{"formula": "ScGaN2", "sg": "P-3m1, No. 164", "xc": "GGA-PBE", "formation energy per atom [eV/atom]": -0.93}
{"formula": "TiVO4", "sg": "I-4m2, No. 119", "xc": "GGA-PBE", "net magnetic moment μ [Bohr magnetons per atom]": 0.17}
{"formula": "spinel MgIn2O4", "sg": "Fd-3m", "xc": "r²SCAN", "calculated smallest direct gap [eV]": 2.576}
{"formula": "Pt2CuAl5", "sg": "Pm, No. 6", "case": "(010) plane strained biaxially by +3%, remaining dimensions unchanged", "xc": "r²SCAN", "N(E) within ~0.2 eV of EF [states/eV per atom]": 0.289, "mean biaxial stress (tension positive) [GPa]": 8.582}
{"formula": "Pb2HfTiO6", "sg": "P4/mmm", "case": "started as Pmmm", "xc": "GGA-PBE", "energy relative to the P4/mmm phase [meV atom⁻¹]": 0.00}
{"formula": "WMo2N3", "sg": "P6_3/mmc, No. 194", "xc": "r²SCAN", "N(E) within ~0.4 eV of EF [states/eV per atom]": 0.440}
{"formula": "SnWO5", "sg": "Pmn21", "xc": "GGA-PBEsol", "calculated smallest direct gap [eV]": 1.225}
{"formula": "HfO2", "sg": "P4_2/nmc, No. 137", "case": "-1% equibiaxial strain in (001)", "lab value": "unstrained HfO2 (phase not stated): band gap 5.68 eV", "xc": "GW (G0W0 from PBE)", "calculated band gap Eg [eV]": 6.15}
{"formula": "HgNO3", "sg": "R3m", "xc": "PBE+D3", "N(E) within ~0.2 eV of EF [states/eV per atom]": 0.246}
{"formula": "Sr2NbAuO6", "sg": "Fm-3m, No. 225", "xc": "PBE+rVV10L", "N(E) within ~0.2 eV of EF [states/eV per atom]": 0.263}
{"formula": "SrCaCd4Bi4", "sg": "P2/m, No. 10", "xc": "GGA-PBEsol", "cell volume per atom [Å3/atom]": 30.7}
{"formula": "Ca7Co2VO12", "sg": "R32", "xc": "r²SCAN", "largest atomic spin magnetic moment [μ_B]": 1.020}